Simulation summary

bare RuAl(110) surface, surface Al atom (bonded to 6 Ru and 4 Al, and to Mg of the adsorbate; 0.1 Å below the adsorbate-free surface's top heavy atom; one of 2 alike) beside intact adsorbed MgCp2, coverage 1.00 per nm² | RPBE ΔSCF on r2SCAN+rVV10 geometries (remark: its lab check passed, but had no case like this; partly dissociated, with a bond stretched by over 18%; its calibration, in a metal, may not carry over; at best metastable, as a reacted form is lower) | Al 2p3/2 core-level binding energy relative to EF (calibrated against one experimental peak): 71.95 eV
surface-hydroxylated m-ZrO2(001) (7.5 OH_br/nm²), Al atom (in AlCl2; bonded to 2 Cl, and to 3 O of the surface) of the adsorbed product of the step O-H* + AlCl3 → O-AlCl2* + HCl, coverage 0.93 per nm² | r2SCAN ΔSCF on r2SCAN+rVV10 geometries (remark: its lab check passed, but had no case like this; its calibration, in a metal, may not carry over; the product may have lower forms) | Al 2p3/2 binding energy (referenced to the vacuum level of the adsorbate-free surface, calibrated to one measured line): 79.18 eV
clean (111) surface of platinum, Al atom (bonded to 9 Pt of the surface) of the adsorbed product of the step AlMe2* → AlMe* + Me* (earlier: AlMe3 monomer dissociates at its bond to Me), coverage 0.94 per nm² | PBEsol ΔSCF on r2SCAN+rVV10 geometries (remark: its lab check passed, but had no case like this; one Me had left the Al atom beforehand, which the equation doesn't show; the program warned about the relaxation's electronic state; its calibration, in a metal, may not carry over; the product may have lower forms) | Al 2p3/2 core-level binding energy relative to EF (calibrated against one experimental peak): 72.76 eV
clean (111) surface of aluminum, surface Al atom (bonded to 4 Al, and to Cl and W of the adsorbate; 1.2 Å above the adsorbate-free surface's top heavy atom) beside the adsorbed product of the step WCl4* → WCl3* + Cl* (earlier: WCl5 dissociates at its bond to Cl), coverage 0.91 per nm² | RPBE ΔSCF on r2SCAN+rVV10 geometries (remark: its lab check passed, but had no case like this; the product may have lower forms) | Al 2p3/2 core-level binding energy relative to EF (calibrated against one experimental peak): 72.73 eV | Al 2p3/2 relative binding energy (substrate line set to zero): 0.08 eV
hydroxylated α-Al2O3(0001) surface with 5.1 terminal and 5.1 bridging OH groups per nm², surface Al atom (bonded to 4 O, and to O of the adsorbate; 1.6 Å below the adsorbate-free surface's top heavy atom) beside intact adsorbed acetic acid, coverage 0.73 per nm² | HSE06 ΔSCF on r2SCAN+rVV10 geometries (remark: its calibration, in a metal, may not carry over; a bond of the surface opens) | Al 2p3/2 binding energy (referenced to the vacuum level of the adsorbate-free surface, calibrated to one measured line): 80.53 eV
amorphous Ta2O5 with 4.7 OH per nm², Al atom (in C3H7AlO; bonded to O, and to 3 O of the surface) of the adsorbed product of the step O-H* + O-AlMe(OiPr)* → (O)2Al(OiPr)* + CH4 (earlier: AlMe2(OiPr) monomer binds at O-H and loses Me as CH4), coverage 0.79 per nm² | HSE06 ΔSCF on r2SCAN+rVV10 geometries (remark: its lab check passed, but had no case like this; one small patch, and a learned potential made the glass; the surface is metastable, as it has a lower form; its calibration, in a metal, may not carry over; the product may have lower forms) | Al 2p3/2 binding energy (referenced to the vacuum level of the adsorbate-free surface, calibrated to one measured line): 79.42 eV
clean β-Si3N4(0001) surface, Al atom (bonded to 3 N of the surface) of reacted AlMe2(OiPr) (split into Al (on N), 2 × CH3 (on Si) and C3H7O (on Si)), coverage 0.67 per nm² | r2SCAN ΔSCF on r2SCAN+rVV10 geometries (remark: its lab check passed, but had no case like this; the surface is metastable, as it has a lower form; its calibration, in a metal, may not carry over; other products may be lower) | Al 2p3/2 binding energy (referenced to the vacuum level of the adsorbate-free surface, calibrated to one measured line): 80.40 eV